Computed values

When AgBr6Cs2Fe (space group #225) is calculated with r²SCAN+U+rVV10, the formation energy from the elements is -1.2 eV atom⁻¹.
We ran r²SCAN+U on Cr3MnO24P6 (space group #1) and found that its formation energy from the elements is -2.1 eV atom⁻¹.
We ran r²SCAN on Ba2RhZn6 (space group #164) and found that its formation energy from the elements is -0.2 eV atom⁻¹.
We ran r²SCAN on La2ScGe2 (space group P4/mbm) and found that its formation energy from the elements is -0.9 eV atom⁻¹.
We ran r²SCAN+rVV10 on Ca6RuTe2 (space group P-62m) and found that its formation energy from the elements is -0.7 eV atom⁻¹.
We ran r²SCAN+rVV10 on Ce3HfLi3Se8 (space group #166) and found that its formation energy from the elements is -1.8 eV atom⁻¹.
When AuCu5Zn6 (space group #65) is calculated with r²SCAN, the formation energy from the elements is -0.1 eV atom⁻¹.
We ran r²SCAN on Na4(SeO4)2·3H2O (space group #43) and found that its formation energy from the elements is -1.3 eV atom⁻¹.